DFT results

Within PBEsol, V(S)^{×} (next to 3 Mo and 1 Y) in Chevrel-phase YMo6S8 [No. 148] (relative to the pure elements, supercell of 30 atoms) is found to have an E_f of 3.58 eV.
Within HSE06, a neutral Ir-on-Pt antisite in LaIr3Pt2 [P6/mmm] (36-atom cell, from the pure elements) (remark: doubtful: it includes the strain energy of another functional's geometry) is found to have an E_f of 0.83 eV.
A neutral Mg-on-Zn antisite (site 2 of 4) in Mg3ScZn8 [P3m1] (36-atom cell, from the pure elements) was studied in PBEsol, where its E_f equals 0.66 eV.
Within LDA, La(Ca)^{×} in Ca2La4As3N2 [No. 139] (relative to the pure elements, supercell of 33 atoms) (remark: doubtful: it includes the strain energy of another functional's geometry) is found to have an E_f of -0.39 eV.
F(i)^{×} in Li4Mg2SiGe [No. 35] (relative to the pure elements, supercell of 32 atoms) was studied in SevenNet-l3i5 (machine-learned potential), where its E_f equals -3.90 eV.
V(Ge)^{×} (next to 1 Ni, 3 Pt and 6 Ti) in Ti4Pt3NiGe4 [No. 38] (relative to the pure elements, supercell of 24 atoms) was studied in PBEsol, where its E_f equals 4.23 eV.
H(i)^{×} in Ti2Si [No. 157] (Si-rich limit, 27-atom supercell) was studied in PBEsol, where its E_f equals -0.62 eV.
Ir(Co)^{×} (next to 4 Fe and 8 Ir) in FeIr4Co3 [No. 139] (relative to the pure elements, supercell of 32 atoms) was studied in SOGGA (remark: doubtful: it includes the strain energy of another functional's geometry), where its E_f equals -0.21 eV.